DFT results

With r2SCAN shifted to the HSE06 gap + spin-orbit coupling, we obtain for Zn4TeSe3 (R3m, rhombohedral) a refractive index at long wavelengths of 2.56, an electronic permittivity of 6.53, a refractive index at 589 nm of 2.74, a birefringence at long wavelengths of 0.005, a birefringence at 589 nm of 0.040 and an onset of direct absorption at 1 per μm of 2.00 eV.
Calculations on BaGdCuTe3 (Cmcm) with r2SCAN+rVV10 shifted to the HSE06 gap yield a refractive index at long wavelengths of 2.85, an electronic permittivity of 8.15, a refractive index at 589 nm of 3.27, a birefringence at long wavelengths of 0.103, a birefringence at 589 nm of 0.279 and an onset of direct absorption at 1 per μm of 1.68 eV.